When tetragonal AlInGaN3 (space group I4mm) (at the lattice parameters of ScInGaN3) is calculated with GGA-PBE, the hole mass (harmonic mean over directions) is 0.638 m_e. When orthorhombic AlB3N3P (space group Pmm2) (under 3 GPa) is calculated with GFN1-xTB (tight binding) (remark: doubtful), the hole mass (harmonic mean over directions) is 0.500 m_e.